First-principles data

Task: estimate the LDA (VWN) result for a two-dimensional crystal of WS₂ (two monolayers stacked with a 180° twist, sulfur above tungsten).
Answer: calculated smallest direct gap 1.860 eV

Task: estimate the GGA-PBE result for CsKNa2Au4 (space group Pmmm) (3 + 3 superlattice).
Answer: average bond length from K to its 14 closest atoms 3.669 Å

Q: What does GGA-PBEsol give for CoNiSi2Ge2 (space group P4mm) (1 + 1 superlattice)?
A: The volumetric mass density is 6.413 g/cm^3, the mean nearest-neighbor separation is 2.352 Å, the a is 3.886 Å, the cell parameter along the c axis is 5.471 Å, the average bond length from Si to its 10 closest atoms is 2.575 Å and the average bond length from Ge to its 10 closest atoms is 2.619 Å.

Task: estimate the GGA-PBEsol result for AlBNP (space group P3m1).
Answer: conduction-band effective mass 0.42 mₑ

Q: What does SCAN give for a two-dimensional crystal of SnZnSe₂ (2L, parallel orientation, Se eclipsing Se) (remark: doubtful)?
A: The E_vac − E_VBM is 6.45 eV.

Task: estimate the GGA-PBE result for LuZr (space group P-6m2) (1 + 1 superlattice).
Answer: volumetric mass density 8.550 g/cm^3, mean nearest-neighbor separation 3.276 Å, a 3.363 Å, cell parameter along the c axis 5.277 Å, average bond length from Lu to its 12 closest atoms 3.320 Å and average bond length from Zr to its 12 closest atoms 3.320 Å

Q: What does r²SCAN give for BaSrTi₂O₆ (space group P4/mmm) (superlattice period 1 + 1)?
A: The volumetric mass density is 5.609 g/cm^3, the mean nearest-neighbor separation is 2.137 Å, the a is 5.591 Å, the cell parameter along the c axis is 3.947 Å, the average bond length from Ba to its 12 closest atoms is 2.808 Å and the average bond length from Sr to its 12 closest atoms is 2.779 Å.

Q: What does GGA-PBEsol give for CoPd (space group P-3m1) (superlattice period 2 + 2)?
A: The volumetric mass density is 10.82 g/cm^3, the mean nearest-neighbor separation is 2.490 Å, the a is 2.642 Å, the cell parameter along the c axis is 8.400 Å, the average bond length from Co to its 12 closest atoms is 2.566 Å and the average bond length from Pd to its 12 closest atoms is 2.673 Å.

Q: What does WC give for ordered Hf₀.₅Zr₀.₅V₂ (space group F-43m) (superlattice period 1 + 1)?
A: The electronic density of states near the Fermi level (within about 0.4 eV) is 1.989 states/eV per atom.

Task: estimate the LAK result for calcite-type ScBO₃.
Answer: calculated electronic band gap 5.10 eV

Task: estimate the RPBE result for CsVI₃ (space group P6₃/mmc).
Answer: calculated electronic band gap 0.70 eV

Task: estimate the GGA-PBEsol result for MoNi3 (space group Pmmn).
Answer: E_form -0.12 eV/atom

Q: What does revPBE give for TaMoW₆ (space group R-3m) (superlattice period 1 + 1) (remark: doubtful: it includes the strain energy of another functional's geometry)?
A: The E_form is -0.05 eV/atom.

Q: What does SevenNet-l3i5 (machine-learned potential) give for RbAu₃PBr (space group P3m1)?
A: The E_form is -0.38 eV/atom.

Task: estimate the GGA-PBEsol result for HfSnGeSiO₈ (space group I-4) (superlattice period 1 + 1).
Answer: calculated electronic band gap 2.72 eV

Q: What does MACE-MPA-0 (machine-learned potential) give for Fe₂MnCoPd₂Ni₂ (space group Pmmm) (superlattice period 2 + 2)?
A: The E_form is -0.02 eV/atom.

Q: What does AM05 give for ordered W₀.₅Mo₀.₅Se₂ (space group P-6m2) (remark: doubtful: it includes the strain energy of another functional's geometry)?
A: The E_form is -0.64 eV/atom.

Task: estimate the GGA-PBE result for CsCl-type LiAg (space group Pm-3m).
Answer: incompressibility 42 GPa

Task: estimate the PET-MAD-S 1.6 (machine-learned potential) result for HfTiBC (space group Pc) (superlattice period 2 + 2) (remark: doubtful: it relaxed to a cell whose proportions differ from the given one's by over 8%).
Answer: V/N 11.2 Å3/atom

Q: What does WC give for ZrNbCN (space group Pmm2) (superlattice period 4 + 4)?
A: The electronic density of states near the Fermi level (within about 0.4 eV) is 0.383 states/eV per atom.

Q: What does rVV10 give for TiGaAl₂Sb₂As₂ (space group Pmm2) (superlattice period 4 + 4) (remark: doubtful)?
A: The electronic density of states near the Fermi level (within about 0.4 eV) is 0.432 states/eV per atom and the spin polarization near E_F is 74.30 %.

Q: What does MS2 give for NaAgTe (space group P4/nmm) (remark: doubtful: it includes the strain energy of another functional's geometry)?
A: The E_form is -0.56 eV/atom.

Q: What does PET-OMAD-S+D3(BJ) (machine-learned potential) give for 1T-HfSe₂?
A: The incompressibility is 43 GPa.

Task: estimate the GGA-PBEsol result for AlInGa4P6 (space group P3m1) (2 + 2 superlattice).
Answer: volumetric mass density 3.997 g/cm^3, mean nearest-neighbor separation 2.367 Å, a 3.898 Å, cell parameter along the c axis 38.30 Å, average bond length from In to its 4 closest atoms 2.483 Å and average bond length from Al to its 4 closest atoms 2.375 Å